crystal  case  functional  remark  thermochemical onset at 0 K [eV]
H⁻ + Ge(OH)⁺ ion-pair channel of gas-phase GeH(OH) under electron impact  -  ωB97M-V//ωB97X-D3(BJ)  not checked against measurements  8.86
the gas-phase dissociative electron attachment e⁻ + HfCl(NMe2)2 → Hf(NMe2)2⁻ + Cl  -  r2SCAN-D4//ωB97X-D3(BJ)  not checked against measurements  5.36
dissociative electron attachment to gas-phase Mo(CF₃)Cl₅ forming CF₃⁻ and MoCl₅  -  PBE0-D3(BJ)//ωB97X-D3(BJ)  not checked against measurements  -1.26
dissociative ionization of gas-phase WOI₂ by electron impact to give WI₂⁺ + O + 2e⁻  -  r2SCAN-D4//ωB97X-D3(BJ)  not checked against measurements  15.37
the gas-phase dissociative ionization e⁻ + TiH2F → TiH2⁺ (rearranged) + F + 2 e⁻  -  CCSD(T)//ωB97X-D3(BJ)  not checked against measurements  13.60
the gas-phase dissociative electron attachment e⁻ + Sn(GeH3)Cl3 → Sn(GeH3)Cl2⁻ + Cl  -  r2SCAN-D4//ωB97X-D3(BJ)  not checked against measurements  0.41
the gas-phase dissociative ionization e⁻ + Hnacnac → CH3NC(CH3)CHCCH3 + NHMe⁺ (rearranged) + 2 e⁻  parent molecule: N,N'-dimethyl-2,4-pentanediimine (enamine)  B2GP-PLYP-D3(BJ)//ωB97X-D3(BJ)  this method's mean absolute error is over its lab check's limit  10.40
the gas-phase dissociative electron attachment e⁻ + SiCl2(OMe) → SiCl(OMe) + Cl⁻  -  r2SCAN-D4//ωB97X-D3(BJ)  not checked against measurements  -0.57